r2SCAN+SOC gives V_Rh (q = 0) (11-fold site) in TaRh2 (P63/mmc) (36-site supercell) a density of electronic states g(E) within roughly 0.4 eV on either side of the Fermi level of 0.657 states/eV per atom.
rMS-RPBEl predicts that Li2TiTeO6 (R3) (remark: doubtful: it includes the strain energy of another functional's geometry) has an E_form of -1.89 eV atom⁻¹.
PBEsol predicts that Fe_Ru in Ta6VRu (I4/mmm) (sublattice concentration 1/4) has a density of electronic states g(E) within roughly 0.4 eV on either side of the Fermi level of 0.975 states/eV per atom.
rVV10 gives Ge_Se (site 4 of 4) in niobium diselenide (P-6m2) (sublattice concentration 1/24) a density of electronic states g(E) within roughly 0.4 eV on either side of the Fermi level of 0.773 states/eV per atom.
PET-OMat-S (machine-learned potential) predicts that Mg2HgZnSe2S2 (C2) has an E_form of -0.89 eV atom⁻¹.
MACE-MPA-0 (machine-learned potential) predicts that Mg2CuAl (P4mm) has a volume per atom of 17.6 Å3/atom.
LAK gives Ca2SnTe3(11-20) surface (P-3m1) (d_slab = 11.1 Å) (remark: doubtful: it includes the strain energy of another functional's geometry) a surface formation energy of 0.50 J m-2.
EAM (force field) predicts that Co2Pt3 (Fmmm) has a single-crystal elastic constant C44 of 98.95 GPa, a Poisson's ratio (Voigt–Reuss–Hill average) of 0.370, a longitudinal wave velocity of the polycrystalline aggregate of 4.420 km s⁻¹, a transverse wave speed cT in a polycrystalline solid of 2.009 km s⁻¹ and a Debye temperature from elastic wave velocities of 284.5 K.
LDA gives Ti4ZnGeC2(11-20) surface (P-6m2) (d_slab = 6.1 Å) a density of electronic states g(E) within roughly 0.2 eV on either side of the Fermi level of 0.750 states/eV per atom.
r2SCAN+SOC gives Nb3Pd2Al3 (P-62m) a density of electronic states g(E) within roughly 0.4 eV on either side of the Fermi level of 0.554 states/eV per atom.
HSE12s predicts that Ru2Co2NiAl5(11-20) surface (R-3m) (d_slab = 6.1 Å) has a calculated band gap of 0.00 eV.
vdW-DF3-opt2 gives Ag_Pt in CaPtP (P-6m2) (doped with 12.5% silver) a density of electronic states g(E) within roughly 0.4 eV on either side of the Fermi level of 0.400 states/eV per atom.